First-principles data

clean Cu(111) vs. SiOCH modelled as methylated a-SiO$_2$ with 2.8 Si-CH$_3$/nm² and 1.4 OH/nm², initial uptake of Si2Cl6 after the inhibitor butanethiol (100 Pa; a full layer wherever it stays), 10 Pa precursor partial pressure | transition-state theory on rev-vdW-DF2//r²SCAN+rVV10 (no better than guessing on published processes) (remark: this method missed its lab check on sticking probabilities; first steps on ideal surfaces, not a film's selectivity; one patch of a glass that a learned potential made; the slab may have a lower form; this approach missed its lab check on selectivity) | log10 of the uptake rate ratio of Cu(111) to SiOCH at 250 °C: -15.8